## amorphous InGaZnO4 of low density (5.24 g/cm³), In atom (neighbours O at 2.08, 2.11, 2.14, 2.20 and 2.32 Å; nearest metal Zn at 2.76 Å; 3.59 Å from the defect) at an O vacancy with one H 3.9 Å away (charge 0; as H on metal; the missing O was bonded to 1 In, 2 Ga and 1 Zn; the metals nearest to the vacant site are In at 2.0 Å, Zn at 2.3 Å, Zn at 2.4 Å, In at 2.6 Å and Zn at 3.5 Å)
LAK on r2SCAN geometries results
remark: a learned potential made the glass; it may ionize in a larger cell; this form is never the stable one in HSE06
net s spin on the atom (in its PAW sphere): 0.009 electrons
net p spin on the atom (in its PAW sphere): 0.001 electrons
net d spin on the atom (in its PAW sphere): 0.000 electrons